{"formula": "manganese palladium silicide (MnPdSi)", "sg": "#62", "xc": "r²SCAN + SOC", "MAE density [MJ/m³]": 0.25, "MAE [meV per magnetic atom]": 0.067, "anisotropy field [T]": 0.71, "κ (magnetic hardness)": 0.63, "theoretical (BH)_max [kJ/m³]": 160}
{"formula": "iron ruthenium silicide (FeRu₃Si₂)", "sg": "#123", "xc": "r²SCAN + SOC", "MAE density [MJ/m³]": 0.69, "MAE [meV per magnetic atom]": 0.33}
{"formula": "CaVSi₂O₆", "sg": "#15", "xc": "r²SCAN + SOC", "MAE density [MJ/m³]": 0.016}
{"formula": "Mn-Cu-Zn compound MnCuZn₄", "sg": "#123", "xc": "r²SCAN + SOC", "MAE density [MJ/m³]": -0.37, "MAE [meV per magnetic atom]": -0.19}
{"formula": "Sc2CoNiC", "sg": "P4/mmm", "xc": "r²SCAN + SOC", "MAE density [MJ/m³]": 0.38, "MAE [meV per magnetic atom]": 0.084, "anisotropy field [T]": 4.5, "κ (magnetic hardness)": 3.30, "theoretical (BH)_max [kJ/m³]": 9}
{"formula": "Ni4CuGa", "sg": "C2/m", "xc": "r²SCAN + SOC", "MAE density [MJ/m³]": 0.021, "MAE [meV per magnetic atom]": 0.0021}
{"formula": "Cr-Rh-Pd compound CrRh₂Pd", "sg": "#123", "xc": "r²SCAN + SOC", "MAE density [MJ/m³]": -0.76, "MAE [meV per magnetic atom]": -0.26}
{"formula": "Sc-Fe-Co compound Sc₆Fe₂Co", "sg": "#71", "xc": "r²SCAN + SOC", "MAE density [MJ/m³]": 0.11, "MAE [meV per magnetic atom]": 0.040, "anisotropy field [T]": 1.2, "κ (magnetic hardness)": 1.63, "theoretical (BH)_max [kJ/m³]": 10}
{"formula": "GdSeCl", "sg": "#59", "xc": "r²SCAN + SOC", "MAE density [MJ/m³]": 0.25, "MAE [meV per magnetic atom]": 0.14}
{"formula": "Mn-Ni-Pt compound MnNi₄Pt₄", "sg": "#139", "xc": "r²SCAN + SOC", "MAE density [MJ/m³]": -4.80, "MAE [meV per magnetic atom]": -0.71}
{"formula": "Ti-Cr-Fe compound Ti₂Cr₃Fe", "sg": "#166", "xc": "r²SCAN + SOC", "MAE density [MJ/m³]": 0.065, "MAE [meV per magnetic atom]": 0.0082, "anisotropy field [T]": 0.57, "κ (magnetic hardness)": 0.99}
{"formula": "Mo-Pd-Ga compound MoPd₁₂Ga₃", "sg": "#123", "xc": "r²SCAN + SOC", "MAE density [MJ/m³]": 0.013, "MAE [meV per magnetic atom]": 0.019}
{"formula": "iron palladium silicide (Fe₂Pd₈Si)", "sg": "#12", "xc": "r²SCAN + SOC", "MAE density [MJ/m³]": 0.37, "MAE [meV per magnetic atom]": 0.18}
{"formula": "zirconium cobalt germanide (Zr₂Co₃Ge₂)", "sg": "#160", "xc": "r²SCAN + SOC", "MAE density [MJ/m³]": 0.061, "MAE [meV per magnetic atom]": 0.020}
{"formula": "Co-Ni compound CoNi₂", "sg": "#62", "xc": "r²SCAN + SOC", "MAE density [MJ/m³]": 0.46, "MAE [meV per magnetic atom]": 0.030, "anisotropy field [T]": 0.95, "κ (magnetic hardness)": 0.62, "theoretical (BH)_max [kJ/m³]": 295}
{"formula": "Rh-Pt-In compound Rh₂PtIn", "sg": "#119", "xc": "r²SCAN + SOC", "MAE density [MJ/m³]": -7.16, "MAE [meV per magnetic atom]": -1.4}